First-principles data

Crystal	Symmetry	Method	Calculated electronic band gap [eV]
AuAg2Sn	P-6m2	PW91	0.00
KBaI3	P4/mbm	mBJ	4.81